First-principles data

We ran SevenNet-0 (machine-learned potential) on O5Sn2Te (space group P-42_1c) and found that its C44 is 11.45 GPa, its polycrystalline Poisson's ratio ν (Hill average) is 0.187, its vL (polycrystal) is 2.367 km s⁻¹, its transverse acoustic velocity vT in polycrystalline form is 1.469 km s⁻¹ and its Debye temperature (elastic) is 184.2 K. When Hf2S10Sn2Zr (space group P-3m1) is calculated with optB88-vdW, the hole effective mass mh* harmonically averaged over directions is 1.039 mₑ. We ran PBEsol on Pb3Ti2O5F4 (space group I4/mmm) (at 8 GPa) and found that its mean atomic volume is 12 Å³/atom. When Co5Cr2Ta (space group Cmmm) is calculated with SevenNet-0 (machine-learned potential), the ΔEf is 0.0 eV atom⁻¹.